First-principles data

Calculations on a neutral Si vacancy (site 2 of 8) in HfTi2TaSi8 [Pm] (24-atom cell, from the pure elements) with SevenNet-l3i5 (machine-learned potential) yield a defect formation energy of 1.06 eV.
Calculations on a neutral Al vacancy defect (site 3 of 3) in rhombohedral Al3BAs4 [R3m, no. 160] (32-atom cell, from the pure elements) with DFT-PBEsol (remark: doubtful) yield a defect formation energy of 3.02 eV.
Calculations on neutral P on the W site in trigonal TaNbWP3 [P3m1, no. 156] (24-atom cell, from the pure elements) with DFT-PBEsol (remark: doubtful: it includes the strain energy of another functional's geometry) yield a defect formation energy of 2.99 eV.
Calculations on a neutral Rh vacancy defect in Ni3Sn-type MoRh3 (24-atom cell, Mo-rich) with DFT-PBE yield a defect formation energy of 1.94 eV.
With DFT-PBEsol, we obtain for a neutral native Al interstitial in trigonal In5AlN6 [P3m1, no. 156] (36-atom cell, from the pure elements) a defect formation energy of 2.26 eV.
Calculations on neutral Mo on the Ga site in cubic Mo6GaSb [Pm-3, no. 200] (32-atom cell, from the pure elements) with PET-OMat-S (machine-learned potential) yield a defect formation energy of 0.87 eV.
With DFT-r2SCAN, we obtain for a neutral native Cd interstitial in cubic Cd3ZnTe4 [P-43m, no. 215] (32-atom cell, from the pure elements) a defect formation energy of 1.97 eV.
Calculations on a neutral Hf vacancy defect (site 2 of 2) in trigonal Hf3Zr2S10 [P-3m1, no. 164] (45-atom cell, from the pure elements) with vdW-DF2 (remark: doubtful: it includes the strain energy of another functional's geometry) yield a defect formation energy of 7.31 eV.
Calculations on the neutral H interstitial in trigonal Zn2STe [P3m1, no. 156] (36-atom cell, from the pure elements) with PET-OMat-S (machine-learned potential) yield a defect formation energy of 1.29 eV.
With DFT-PBE, we obtain for a neutral Pb vacancy (site 2 of 2) in Pb2ZrTiO6 [P4mm] (30-atom cell, from the pure elements) (remark: doubtful: it includes the strain energy of another functional's geometry) a defect formation energy of 4.55 eV.
Calculations on a neutral Be vacancy defect (next to 1 Se and 3 Te) in monoclinic Be2Zn3Se2Te3 [Cm, no. 8] (30-atom cell, from the pure elements) with WC (remark: doubtful: it includes the strain energy of another functional's geometry) yield a defect formation energy of 2.44 eV.
With DFT-PBEsol, we obtain for a neutral Ge vacancy (site 15 of 15) in Ge15Si [Pm] (32-atom cell, Si-rich) (remark: doubtful) a defect formation energy of 2.10 eV.